Simulation summary

Zn₂Pd₄Pt₂TaSc₇ [No. 8] (intermediate defect pair) was studied in HSE (remark: doubtful: it includes the strain energy of another functional's geometry), where its interaction energy of the pair (negative for attraction) equals -0.359 eV.
Zn₁₂Hg₃S₃As₂Se₁₀ [No. 8] (well-separated dopants) was studied in HSE (remark: doubtful: it includes the strain energy of another functional's geometry), where its interaction energy of the pair (negative for attraction) equals -0.276 eV.
Hg2B23P10As10Sb5 [C2] (far pair) was studied in GGA-PBEsol (remark: doubtful: the reference from which the result counts may be unsound), where its interaction energy of the pair (negative for attraction) equals -0.606 eV.
Within GAM, Pt₇CuBa₄ [No. 20] (intermediate defect pair) (remark: doubtful: it includes the strain energy of another functional's geometry) is found to have an interaction energy of the pair (negative for attraction) of -0.001 eV.
Sr₂Ba₂Ge₂AsSe₇ [No. 1] (intermediate defect pair) was studied in HSE (remark: doubtful: the reference from which the result counts may be unsound), where its interaction energy of the pair (negative for attraction) equals -0.595 eV.
Within r²SCAN, Sr8Cu7Pd [P-6m2] (far pair) (remark: doubtful) is found to have an interaction energy of the pair (negative for attraction) of 0.086 eV.
Within HISS, Al₇Mn₈As [No. 227] (well-separated dopants) (remark: doubtful: it includes the strain energy of another functional's geometry) is found to have an interaction energy of the pair (negative for attraction) of -0.077 eV.
Within r²SCAN+rVV10, Al₄PbTi₁₁O₂ [No. 6] (well-separated dopants) (remark: doubtful: it includes the strain energy of another functional's geometry) is found to have an interaction energy of the pair (negative for attraction) of -0.407 eV.